DFT results

- interstitial hydrogen near the interface of SiO2 with Si0.75Ge0.25(001) pseudomorphically strained to Si, on the a-SiO2 side, 1.0 Å from interface 2, bonds: 1 O at charge +1, 1 Si at charge -1: HSE (remark: one site in one model; shallow levels aren't counted) stable charge with the Fermi level at the VBM of Si0.75Ge0.25 1 e, stable charge with the Fermi level at the CBM of Si0.75Ge0.25 -1 e
- S on Si's site near the interface of pseudomorphic Si0.75Ge0.25 on Si(001), Si side of interface 1, 2.1 Å in, site bound to 4 Si: r²SCAN (remark: one site in one model; shallow levels aren't counted) stable charge with the Fermi level at the VBM of Si0.75Ge0.25 1 e, stable charge with the Fermi level at the CBM of Si0.75Ge0.25 0.00 e
- titanium on the silicon site near the interface of HfO2/SiO2 on Si0.75Ge0.25(001) strained to silicon, 3.2 Å beneath interface 1 in Si0.75Ge0.25, upper (001) Si0.75Ge0.25–SiO2 interface: HISS (remark: one site in one model; shallow levels aren't counted) stable charge with the Fermi level at the VBM of Si0.75Ge0.25 0.00 e, stable charge with the Fermi level at the CBM of Si0.75Ge0.25 -1 e